Computed values

RbCdCl₂Br (P4/mmm), +1% uniaxial strain along [001] by DFT (r2SCAN) -> electron effective mass m* 0.24 mₑ
Li₁₀SiP₂Se₁₂ (P4₂mc), +1% uniaxial strain along [100] by r2SCAN+D3(BJ) -> electron effective mass m* 0.46 mₑ
CdAl₂O₄ (cadmium aluminum oxide) (Imma) by hybrid DFT (HSE06) -> electron effective mass m* 0.32 mₑ
InAlSe₂ (I-42d), at 0.5 GPa by hybrid DFT (HSE06) -> electron effective mass m* 0.33 mₑ
C₆Al₂Cl₁₀N₂S₄ (P-1), at 1 GPa by DFT-LDA -> electron effective mass m* 1.36 mₑ
Hf₂TiSiO₈ (P2/m) by MS-B86bl (remark: doubtful) -> electron effective mass m* 1.29 mₑ
CsGaTe₂ (Ama2), +2.25% shear strain between [100] and [001] by DFT (PBEsol) -> electron effective mass m* 0.67 mₑ
C₁₈H₁₆N₂O₄ (P-1), at 4.5 GPa by r2SCAN+D3(BJ) (remark: doubtful: two programs disagree under rVV10) -> electron effective mass m* 2.37 mₑ